DFT results

the SrCa4O5 (101) surface [C2/m] (top layer SrCa4O5, then SrCa4O5, from the bulk band edges) was studied in r2SCAN, where its electron affinity equals 0.17 eV.
the double perovskite barium manganese tungstate (100) surface [Fm-3m] (top layer a half-occupied layer of Ba, then O, from the bulk band edges) was studied in r²SCAN+U, where its electron affinity equals 0.54 eV.
the CaYCuSe2S (011) surface [Cmcm] (top layer Cu, then Se, from the bulk band edges) was studied in r2SCAN, where its electron affinity equals 4.31 eV.
Within HSE06, the (100) surface of K2(OH)Br [P21/m] (ending in H over Br, from the bulk band edges) is found to have an electron affinity of 1.09 eV.
the cubic GaMo4Se8 (100) surface (top layer 4 Se, then 2 Mo, from the bulk band edges) was studied in HSE06, where its electron affinity equals 4.63 eV.
Within r2SCAN, the CsTl (001) surface [Fddd] (top layer Cs, then Cs and 2 Tl, from the bulk band edges) is found to have an electron affinity of 1.38 eV.
The (100) surface of LiAlSi [F-43m] (ending in Si over LiAl, from the bulk band edges) was studied in HSE06, where its electron affinity equals 4.54 eV.
Within HSE06, the β-Ba3Y(BO3)3 (10-11) surface (top layer a half-occupied layer of YO2, then 2 O, from the bulk band edges) is found to have an electron affinity of 0.41 eV.
the Rb2AgAsS4 (010) surface [P-1] (top layer Rb, then S, from the bulk band edges) was studied in HSE06, where its electron affinity equals 1.92 eV.
The (001) surface of HfZr3O8 [I-42m] (ending in 2 O over HfZr, from the bulk band edges) was studied in HSE06, where its electron affinity equals 3.15 eV.
The (100) surface of Sr3Al2Bi4 [C2/c] (ending in Al over Bi, from the bulk band edges) was studied in r²SCAN+rVV10, where its electron affinity equals 3.37 eV.
the scheelite-type SrZnF4 (112) surface (top layer F, then 2 F, from the bulk band edges) was studied in HSE06, where its electron affinity equals 2.59 eV.